HSE06 on r2SCAN geometries run on amorphous In-Zn mixed oxide with a molar In-to-Zn ratio of 1:3, O atom (neighbours Zn at 1.90 Å (which has 4 O), Zn at 2.02 Å (4 O), Zn at 2.04 Å (4 O), In at 2.07 Å (5 O); 2.38 Å from the defect) at an O vacancy (charge +2; the missing O was bonded to 2 In and 2 Zn; nearest metals Zn at 2.3 Å, Zn at 2.4 Å, In at 2.5 Å, In at 2.6 Å and Zn at 2.9 Å) (remark: such values missed their lab check; a learned potential made the glass) finished: oxygen-17 quadrupolar coupling C_Q = -2.24 MHz, asymmetry parameter of the nuclear quadrupole interaction = 0.42
a mean-field microkinetic model on RPBE//rev-vdW-DF2 (worse than guessing on published processes) run on thermal atomic layer deposition of TiSi2 on the Si-terminated (021) surface of C49-phase TiSi2 (lattice parameters a < c < b) using TiF4 followed by SiH2Cl2, doses: 10 Pa for 2 s then 100 Pa for 10 s, with 5 s purges (remark: this model missed its lab check; some by-products' volatility is assumed; saturation is unsure, as dense layers rebuild the surface; no growth of TiSi2; that may be false, as this functional puts deposition too far uphill) finished: net Si GPC at 100 °C = 0.00 atoms/nm², net Ti GPC at 100 °C = 0.00 atoms/nm², net Si GPC at 200 °C = 0.00 atoms/nm², net Ti GPC at 200 °C = 0.00 atoms/nm², net Si GPC at 300 °C = 0.00 atoms/nm², net Ti GPC at 300 °C = 0.00 atoms/nm²
HSE06 ΔSCF on r2SCAN+rVV10 geometries run on clean Cu2O(111), surface Cu atom (bonded to O, and to O of the adsorbate; 0.6 Å below the adsorbate-free surface's top heavy atom) beside intact adsorbed acetic acid, coverage 0.81 per nm² (remark: its lab check passed, but had no case like this; another termination may be more stable; the surface is metastable, as it has a lower form; includes a rearrangement of the slab; its calibration, in a metal, may not carry over; less sure for a transition metal in a compound) finished: Cu 2p3/2 core-level binding energy (CLBE, from the surface's pre-adsorption vacuum level, aligned to one measured peak) = 937.75 eV
r2SCAN on r2SCAN+rVV10 geometries run on fluorinated (111) surface of cubic bixbyite Y2O3 with 3.1 bridging F atoms per nm², surface Y atom (bonded to 5 O, and to O of the adsorbate; 1.4 Å below the adsorbate-free surface's top heavy atom; one of 3 alike) beside reacted acetic acid (split into C2H3O2 (on Y) and H (on O)), coverage 0.52 per nm² (remark: other products may be lower) finished: Q_Bader of Y (ground state) = 2.23 e, Y Bader charge (core-hole state, incl. hole charge) = 2.54 e